First-principles data

formula  space group  method  static dielectric constant
monoclinic AlLi2Cl5  #4  r²SCAN+rVV10  6
orthorhombic TiGeO4  #65  DFT-r2SCAN  56
alumotantite (aluminum tantalate)  -  DFT-HSE06  32
LuTiNbO6  P3  DFT-r2SCAN  32
K3NaF4  R-3m  DFT-r2SCAN  6
NaBe4P3  P-3m1  r²SCAN+rVV10  14
tetragonal Pb2OF2  #137  DFT-r2SCAN  21
KTaW2O9  Cm  DFT-r2SCAN  68